Si dangling bond (backed by one Ge, one O and one Si) with added O near the interface of HfO2/SiO2 on Si0.75Ge0.25(001) strained to Si, 0.6 Å into the Si0.75Ge0.25 from interface 1, its upper (001) face against SiO2 by DFT (r2SCAN) (remark: one site in one model; the site was built around H, so may be tight; a lower structure may be missing; the passivant also bonds to other atoms; not checked against measurements) => energy released on binding a free O atom, with the defect in charge state -1 both before and after 7.08 eV, oxygen binding energy referenced to the isolated atom (Fermi energy at the center of the Si0.75Ge0.25 bandgap, positive if favorable) 6.48 eV, E_bind(O) (isolated-atom reference, exothermic positive, EF = E_CBM of Si0.75Ge0.25) 6.76 eV
complex of added oxygen and a trivalent silicon center (back-bonded to three C) near the interface in SiO2-covered polar-face 4H-SiC, 0.8 Å inside 4H-SiC from interface 1, SiO2/4H-SiC on the (0001) Si face by DFT (r2SCAN) (remark: one site in one model; the site was built around H, so may be tight; a lower structure may be missing; the passivant also bonds to other atoms; the defect moves or rebonds away from this site; not checked against measurements) => energy released on binding a free O atom, with the defect in charge state +1 both before and after 3.63 eV, O binding energy Eb (vs. free atom, positive = bound, EF at the 4H-SiC VBM) 3.63 eV
Si dangling bond (backed by two N and one O) with added O near the interface of Si4O5N2 on Si(001), 1.9 Å deep in a-Si4O5N2, measured from interface 1 by hybrid DFT (HSE06) (remark: one site in one model; the site was built around H, so may be tight; a lower structure may be missing; the passivant also bonds to other atoms; not checked against measurements) => energy released on binding a free O atom, with the defect in charge state -1 both before and after 7.71 eV, oxygen binding energy referenced to the free atom for a Fermi level at the silicon valence band edge (positive when bound) 4.99 eV, BE relative to gas-phase atomic O (EF = (EC + EV)/2 of Si, positive = favorable binding) 6.11 eV, binding energy relative to an isolated O atom with the Fermi level at the Si conduction band minimum (positive = bound) 7.24 eV
N vacancy with added O near the interface of SiO2 on the polar faces of GaN, 1.3 Å from the SiO2/Ga-face GaN(0001) interface (interface 1), on the GaN side by DFT (r2SCAN) (remark: one site in one model; the defect moves or rebonds away from this site; includes a wider rearrangement of the stack; its rebonding leaves an atom further out short of a bond; not checked against measurements) => O binding energy Eb (free-atom reference, EF at the GaN VBM, positive = bound) 4.78 eV, oxygen binding energy referenced to the isolated atom (Fermi energy at the center of the GaN bandgap, positive if favorable) 7.14 eV
N vacancy with added O near the interface of Al2O3 on GaN(0001), 1.5 Å from the Al2O3/Ga-face GaN(0001) interface (interface 1), on the GaN side by hybrid DFT (HSE06) (remark: one site in one model; the defect moves or rebonds away from this site; includes a wider rearrangement of the stack; not checked against measurements) => energy released on binding a free O atom, with the defect in charge state +1 both before and after 6.73 eV, O binding energy Eb (free-atom reference, EF at the GaN VBM, positive = bound) 3.75 eV, oxygen binding energy referenced to the isolated atom (Fermi energy at the center of the GaN bandgap, positive if favorable) 6.73 eV, E_bind(O) (isolated-atom reference, exothermic positive, EF = E_CBM of GaN) 6.73 eV
a Si dangling bond (backed by two O and one Si) with added O near the interface of SiO2 on Si(110), 1.4 Å into the amorphous SiO2 from interface 1 by hybrid DFT (HSE06) (remark: one site in one model; the site was built around H, so may be tight; a lower structure may be missing; the passivant also bonds to other atoms; not checked against measurements) => energy released on binding a free O atom, with the defect in charge state -1 both before and after 8.40 eV, oxygen binding energy referenced to the free atom for a Fermi level at the silicon valence band edge (positive when bound) 6.25 eV, BE relative to gas-phase atomic O (EF = (EC + EV)/2 of Si, positive = favorable binding) 7.38 eV, binding energy relative to an isolated O atom with the Fermi level at the Si conduction band minimum (positive = bound) 7.99 eV